DFT results

Cs3NiF5 (P4/mbm) / PBE+U / maximum local spin moment 1.780 μ_B
CsVMo2O8 (P-3m1) / PW91 / maximum local spin moment 1.573 μ_B
ScNiBO4 (Pmc2_1) / PBE+U / maximum local spin moment 1.800 μ_B
NaIn2CrF6 (Fm-3m) / PBE+U / maximum local spin moment 2.910 μ_B